First-principles data

1. α-PbO$_2$-type TiO$_2$ with 2 Zn and 4 Sb both substituting for Ti per 12 formula units, fully optimized lattice, most stable atomic arrangement found: PBEsol (remark: the same calculation in r2SCAN+rVV10 missed its lab check; these methods wrongly put other TiO2 phases below rutile; the α-PbO2-type cell's phonons weren't tested) total energy with respect to the rutile phase 2.0 meV per formula unit
2. gallium- and antimony-doped TiO$_2$ anatase (1 Ga and 1 Sb in place of titanium in 16 formula units), fully optimized lattice, most stable atomic arrangement found: r2SCAN+rVV10 (remark: this method missed its lab check; these methods wrongly put other TiO2 phases below rutile) total energy with respect to the rutile phase 38.5 meV per formula unit
3. vanadium- and nitrogen-doped TiO$_2$ anatase (1 V in place of titanium and 1 N in place of oxygen in 16 formula units), fully optimized lattice, most stable atomic arrangement found: PBEsol (remark: the same calculation in r2SCAN+rVV10 missed its lab check; these methods wrongly put other TiO2 phases below rutile) total energy with respect to the rutile phase -56.1 meV per formula unit
4. Sc-doped anatase TiO$_2$ with 2 Sc substituting for Ti and 1 oxygen vacancy per 24 formula units, fully optimized lattice, most stable atomic arrangement found: LDA (remark: the same calculation in r2SCAN+rVV10 missed its lab check; these methods wrongly put other TiO2 phases below rutile) total energy with respect to the rutile phase -41.2 meV per formula unit
5. α-PbO$_2$-type TiO$_2$ with 1 Dy and 1 Ta both substituting for Ti per 16 formula units, fully optimized lattice, most stable atomic arrangement found: LDA (remark: the same calculation in r2SCAN+rVV10 missed its lab check; the rutile cell can't hold a distortion that may lower it; these methods wrongly put other TiO2 phases below rutile; the α-PbO2-type cell's phonons weren't tested) total energy with respect to the rutile phase -54.2 meV per formula unit
6. anatase TiO2 with 1 Pb for Ti and 2 Ta for Ti in 16 formula units, lowest arrangement found, stress-free: LDA (remark: the same calculation in r2SCAN+rVV10 missed its lab check; the rutile cell can't hold a distortion that may lower it; these methods wrongly put other TiO2 phases below rutile) total energy with respect to the rutile phase -24.3 meV per formula unit
7. In-doped anatase TiO$_2$ with 2 In substituting for Ti and 1 oxygen vacancy per 16 formula units, fully optimized lattice, most stable atomic arrangement found: PBEsol (remark: the same calculation in r2SCAN+rVV10 missed its lab check; the rutile cell can't hold a distortion that may lower it; these methods wrongly put other TiO2 phases below rutile) total energy with respect to the rutile phase -30.3 meV per formula unit
8. anatase TiO2 with 1 Dy for Ti and 1 interstitial H in 16 formula units, lowest arrangement found, stress-free: LDA (remark: the same calculation in r2SCAN+rVV10 missed its lab check; the rutile cell can't hold a distortion that may lower it; these methods wrongly put other TiO2 phases below rutile) total energy with respect to the rutile phase -22.2 meV per formula unit